Q: What does r²SCAN+rVV10 give for a free-standing (-111) film of 6 cation layers cut from monoclinic (P21/c) Hf0.5Zr0.5O2 (Hf and Zr in alternate planes, bare, doped with 1 Be for Hf and 1 O vacancy per 44 Å² cell, dopants in the second cation layer) (remark: not checked against measurements; includes a move of the O vacancy to the surface)?
A: The average ECN of Be is 3.0, the mean beryllium bond length ⟨d⟩ is 1.580 angstrom, the mean Bader charge q$_{B}$ of beryllium is 1.74 e, the nearest oxygen vacancy–beryllium distance is 4.79 angstrom and the average change in bond vectors far from the dopants is 0.04 angstrom.